Crystal & Symmetry & System & Functional & Remark & Result \\
\hline
K2IrF6 (potassium hexafluoroiridate(IV)) & P-3m1 & neutral fluorine self-interstitial, 27-atom supercell, elemental reference states & DFT (PBEsol) & - & E_form -0.7 eV \\
MgPd2As & Pnma & - & DFT (PBEsol) & - & average volume per atom 16 Å³/atom \\
Ca2Ag2CuNi7 & Pm & - & DFT (PBEsol) & - & polycrystalline longitudinal elastic wave velocity vl 5.248 km s⁻¹; shear sound speed (polycrystalline) 2.808 km s⁻¹; Debye temperature ΘD from the average sound velocity 390.7 K \\
Rb2Pt3S4 & Fmmm & - & DFT (PBEsol) & - & calculated Eg (direct) 1.449 eV \\
Eu2ZnCu3Ga4 & Cm & - & DFT (PBEsol) & - & net magnetic moment μ 1.4 μ_B/atom \\
Ti2PSb & P6_3/mmc & germanium at the antimony position, 1 of 8 replaced & MVS & - & average DOS within approximately ±0.4 eV of the Fermi level 0.469 states/eV per atom \\
Zr3Ir2RhIn3 & P-62m & - & HSE06 hybrid DFT & - & formation energy from the elements -0.8 eV atom⁻¹ \\
Sr2PtIn6(0001) & P-3m1 & 12.6-Å-thick slab & HISS+SOC & - & calculated bandgap energy 0.0 eV \\
Mg4ZnGa & - & thin (110)-oriented layer, around 12 angstroms thick, outermost gallium swapped out for aluminum & HSE12 & - & calculated bandgap energy 0.0 eV \\
YScZnIn & F-43m & - & DFT-LDA & - & average DOS within approximately ±0.4 eV of the Fermi level 0.746 states/eV per atom \\
Co2PtNi3 & Amm2 & neutral nickel vacancy defect (next to 4 Co, 6 Ni and 2 Pt), 36-atom supercell, elemental reference states & PET-OMat-S (machine-learned potential) & - & E_form 1.3 eV \\
Zr2TiGeO8 & P2 & antimony at the germanium position, 1 of 4 replaced & TASK & - & total magnetic moment per cell 1 μB; largest on-site spin moment 0.241 μB \\
HfTa2WSi2 & Fmm2 & Ge substituting for Si, 1 in 12 & rMS-RPBEl & doubtful: it includes the strain energy of another functional's geometry & substitution energy E_sub 0.6 eV \\
SrCa2Zn2 & I4/mmm & nickel at the zinc position, 10% Ni-doped & HSE06 hybrid DFT & - & average DOS within approximately ±0.4 eV of the Fermi level 0.713 states/eV per atom \\
Ge4Sn4SeSTe6 & I4mm & - & PET-OMat-S (machine-learned potential) & - & formation energy from the elements -0.2 eV atom⁻¹ \\
GeAsSe & - & phosphorus at the arsenic position in a sheet, 1 of 12 replaced & HSE06 hybrid DFT & - & E_vac − E_CBM 3.8 eV \\